DFT results

A Si atom (in H7NSi3; bonded to 2 H and N, and to Si and Ni of the surface) of reacted trisilylamine (split into H7NSi3 (on Ni and Si), H (on Si) and H (on Ni)) on bare NiSi(010), in the setting Pnma, whose b is the shortest axis (coverage 0.89 per nm²) was studied in r²SCAN ΔSCF on r²SCAN+rVV10 geometries (remark: its lab check passed, but had no case like this; the thin slab distorts; the surface is metastable, as it has a lower form; other products may be lower), where its E$_{B}$(Si 2p3/2) (E$_{F}$ = 0, calibrated to one experimental line) equals 100.67 eV, its binding energy offset of the silicon 2p3/2 photoemission peak from the substrate's own peak equals 1.10 eV, its initial-state term of ΔE$_{B}$(Si 2p3/2) relative to the substrate line equals 0.52 eV and its relaxation contribution to the Si 2p3/2 chemical shift with respect to the substrate peak equals 0.58 eV.
A surface Si atom (bonded to Si and 4 Ti, and to P of the adsorbate; 0.1 Å above the adsorbate-free surface's top heavy atom) beside reacted PH3 (split into PH2 (on Si and Ti) and H (on Si and Ti)) on bare C54-TiSi2(001) (coverage 0.64 per nm²) was studied in RPBE ΔSCF on r²SCAN+rVV10 geometries (remark: its lab check passed, but had no case like this; the thin slab distorts; the surface is metastable, as it has a lower form; other products may be lower), where its E$_{B}$(Si 2p3/2) (E$_{F}$ = 0, calibrated to one experimental line) equals 99.46 eV and its binding energy offset of the silicon 2p3/2 photoemission peak from the substrate's own peak equals 0.38 eV.
Within r²SCAN ΔSCF on r²SCAN+rVV10 geometries, a surface Si atom (bonded to 3 O, and to Br of the adsorbate; 1.5 Å below the adsorbate-free surface's top heavy atom) beside reacted HfBr4 (split into Br3Hf (on O and Si) and Br (on Si)) on dehydrated amorphous SiO$_{2}$ with strained, exposed Si sites and 1.4 free OH/nm² (surface coverage 0.69 nm⁻²) (remark: its lab check passed, but had no case like this; one small patch, and a learned potential made the glass; the surface is metastable, as it has a lower form; other products may be lower) is found to have a binding energy E$_{b}$ of the silicon 2p3/2 level with respect to the vacuum level of the surface without adsorbates (calibrated to one measured line) of 109.47 eV, a binding energy offset of the silicon 2p3/2 photoemission peak from the substrate's own peak of 0.65 eV, an initial-state term of ΔE$_{B}$(Si 2p3/2) relative to the substrate line of 1.05 eV and a relaxation contribution to the Si 2p3/2 chemical shift with respect to the substrate peak of -0.40 eV.
A surface Si atom (bonded to O and 3 Si; 1.5 Å below the surface's top heavy atom; one of 4 alike) of Si(100)-(2×1) with every dimer capped by one OH and one H, the OH groups aligned on one side of the row was studied in r²SCAN ΔSCF on r²SCAN+rVV10 geometries, where its binding energy E$_{b}$ of the silicon 2p3/2 level with respect to the vacuum level on a scale anchored to one measured peak equals 104.55 eV, its binding energy offset of the silicon 2p3/2 photoemission peak from the substrate's own peak equals 0.98 eV, its initial-state term of ΔE$_{B}$(Si 2p3/2) relative to the substrate line equals 0.60 eV and its relaxation contribution to the Si 2p3/2 chemical shift with respect to the substrate peak equals 0.38 eV.
Within PBEsol ΔSCF on r²SCAN+rVV10 geometries, a Si atom (bonded to 3 Cl and Si, and to 2 O of the surface) of intact adsorbed Si2Cl6 on amorphous InGaZnO$_{4}$ with a surface OH density of 6.9 nm⁻² (surface coverage 0.86 nm⁻²) (remark: its lab check passed, but had no case like this; one small patch, and a learned potential made the glass; the surface is metastable, as it has a lower form; at best metastable, as a reacted form is lower; a bond of the surface opens) is found to have a binding energy E$_{b}$ of the silicon 2p3/2 level with respect to the vacuum level of the surface without adsorbates (calibrated to one measured line) of 107.16 eV.
A surface Si atom (bonded to 4 N, and to N of the adsorbate; 1.7 Å below the adsorbate-free surface's top heavy atom) beside intact adsorbed pyridine on non-crystalline Si$_{3}$N$_{4}$ functionalized with NH$_{2}$ at 4.3 groups/nm² and NH at 4.3 groups/nm² (surface coverage 0.86 nm⁻²) was studied in HSE06 ΔSCF on r²SCAN+rVV10 geometries (remark: its lab check passed, but had no case like this; one small patch, and a learned potential made the glass; the surface is metastable, as it has a lower form), where its binding energy E$_{b}$ of the silicon 2p3/2 level with respect to the vacuum level of the surface without adsorbates (calibrated to one measured line) equals 105.48 eV and its binding energy offset of the silicon 2p3/2 photoemission peak from the substrate's own peak equals 0.21 eV.
A surface Si atom (bonded to 2 Co and Si, and to F and C of the adsorbate; 0.3 Å above the adsorbate-free surface's top heavy atom) beside reacted CF (split into C (on Si) and F (on Si)) on pristine CoSi$_{2}$(111) terminated by a complete Si–Co–Si triple layer (surface coverage 0.91 nm⁻²) was studied in PBEsol ΔSCF on r²SCAN+rVV10 geometries (remark: its lab check passed, but had no case like this; other products may be lower), where its E$_{B}$(Si 2p3/2) (E$_{F}$ = 0, calibrated to one experimental line) equals 100.15 eV and its binding energy offset of the silicon 2p3/2 photoemission peak from the substrate's own peak equals 0.57 eV.
A surface Si atom (bonded to 2 Si and Ge, and to I of the adsorbate; 0.6 Å below the adsorbate-free surface's top heavy atom) beside reacted SiH2I2 (split into H2ISi (on Ge and Si) and I (on Si)) on pristine Si$_{0.5}$Ge$_{0.5}$(100) with buckled dimers in a p(2×2) arrangement (surface coverage 0.82 nm⁻²) was studied in r²SCAN ΔSCF on r²SCAN+rVV10 geometries (remark: its lab check passed, but had no case like this; one random arrangement of the alloy; other products may be lower), where its binding energy E$_{b}$ of the silicon 2p3/2 level with respect to the vacuum level of the surface without adsorbates (calibrated to one measured line) equals 104.86 eV, its binding energy offset of the silicon 2p3/2 photoemission peak from the substrate's own peak equals 0.65 eV, its initial-state term of ΔE$_{B}$(Si 2p3/2) relative to the substrate line equals 0.53 eV and its relaxation contribution to the Si 2p3/2 chemical shift with respect to the substrate peak equals 0.12 eV.
Within HSE06 ΔSCF on r²SCAN+rVV10 geometries, a Si atom (in ClHSi; bonded to H and Cl, and to 2 O of the surface) of the adsorbed product of the step O-H* + O-SiHCl2* → (O)2SiHCl* + HCl (earlier: SiHCl3 binds at O-H and loses Cl as HCl) on hydroxyl-covered (0001) face of alpha-Al$_{2}$O$_{3}$ bearing 15.3 bridged OH groups per square nanometre (surface coverage 0.73 nm⁻²) (remark: its lab check passed, but had no case like this; the product may have lower forms) is found to have a binding energy E$_{b}$ of the silicon 2p3/2 level with respect to the vacuum level of the surface without adsorbates (calibrated to one measured line) of 106.10 eV.
A Si atom (in SiH2; bonded to 2 H, and to 4 Cu of the surface) of reacted SiH4 (split into SiH2 (on Cu) and 2 × H (on Cu)) on Cu(100) (clean surface) (surface coverage 0.99 nm⁻²) was studied in r²SCAN ΔSCF on r²SCAN+rVV10 geometries (remark: its lab check passed, but had no case like this; other products may be lower), where its E$_{B}$(Si 2p3/2) (E$_{F}$ = 0, calibrated to one experimental line) equals 100.04 eV.
Within HSE06 ΔSCF on r²SCAN+rVV10 geometries, a Si atom (bonded to N and 3 C) of intact adsorbed SiMe3(NMe2) on F/a-HfO$_{2}$ at 6.7 F atoms nm⁻² (surface coverage 0.84 nm⁻²) (remark: its lab check passed, but had no case like this; one small patch, and a learned potential made the glass; the surface is metastable, as it has a lower form) is found to have a binding energy E$_{b}$ of the silicon 2p3/2 level with respect to the vacuum level of the surface without adsorbates (calibrated to one measured line) of 106.62 eV.